Task: estimate the DFT-PBEsol result for Cu substituting for Zn (next to 8 Zn) in YScZn6 (P4/mmm) (1 in 24).
Answer: density of states within about 0.4 eV of the Fermi level 0.288 states/eV per atom

Task: estimate the DFT-r2SCAN result for the Li_Ag defect in monoclinic La₂NiAgZn (P2₁/m, monoclinic) (12.5% Li).
Answer: density of states within about 0.4 eV of the Fermi level 0.738 states/eV per atom

Q: What does r2SCAN+SOC give for the Al_Pd defect (4-fold site) in hexagonal Pd₂Ge (P6̄2m, hexagonal) (8.33% Al)?
A: The density of states within about 0.4 eV of the Fermi level is 0.272 states/eV per atom.

Q: What does DFT (LDA) give for Hg substituting for Ga in D03 Fe3Ga (Fm-3m) (25% Hg) (remark: doubtful: the average over energy may be far from the value at the Fermi level itself, and can even change the other way)?
A: The density of states within about 0.4 eV of the Fermi level is 0.924 states/eV per atom and the spin polarisation near the Fermi level is -43.60 %.